DFT results

Compound & Space group & System & Method & Remark & Result \\
\hline
RbOH & Cmcm & +1.5% shear strain between [010] and [001] & TPSS & doubtful: it relaxed to a cell whose proportions differ from the given one's by over 8% & orientationally averaged effective hole mass (harmonic average) 2.177 m_e; ΔE vs. the undeformed cell 0.023 meV/atom; shearing stress (τ) 0.023 GPa \\
SrPbZrTiO6 & Pm & - & B3LYP & - & calculated minimum vertical band gap 4.629 eV \\
ordered Cd0.25Zn0.75Se0.5Te0.5 & Pm, no. 6 & +2.4% biaxial strain in the (001) plane & GGA-PBEsol & - & CBM effective mass 0.06 m_e \\
TaNb4N5 & Amm2 & +2.25% biaxial strain in the (001) plane, other dimensions held & GGA-PBEsol & - & average DOS within approximately ±0.2 eV of the Fermi level 0.089 states/eV per atom; ΔE vs. the undeformed cell 27.20 meV/atom; mean biaxial stress (tension positive) 17.61 GPa \\
Ta2ScLuO8 & P2, no. 3 & -2% uniaxial strain along [001] & GGA-PBEsol & - & ΔE vs. the undeformed cell 3.227 meV/atom; uniaxial tensile stress (negative in compression) -4.202 GPa \\
tetragonal perovskite HfSrO3 & - & - & SevenNet-0+D3(BJ) (machine-learned potential) & - & volume per atom 14 Å3/atom \\
Ca2ZrSnO6 & R3m & - & MACE-MPA-0+D3(BJ) (machine-learned potential) & - & volume per atom 14 Å3/atom \\
NbTaCN & Pmm2, no. 25 & +2% uniaxial strain along [010] & GGA-PBEsol & - & average DOS within approximately ±0.2 eV of the Fermi level 0.547 states/eV per atom \\